First-principles data

Crystal & Symmetry & Case & Method & Result & experimental value \\
\hline
zinc-blende GaN & F-43m & - & HSE06@PBE & calculated band gap Eg 2.7 eV & band gap 3.27 eV (zincblende, direct) \\
magnesium metagermanate (MgGeO3) & C2/m, monoclinic & +1.5% uniaxial strain along [100] & GLLB-SC & effective mass of electrons 0.42 mₑ & - \\
Ta3MoSe6 & R3, rhombohedral & - & PBEsol & mean atomic volume 20 Å³ per atom & - \\
BiAsSe2Te & R3m & - & PBE+D3(BJ) & mean atomic volume 27 Å³ per atom & - \\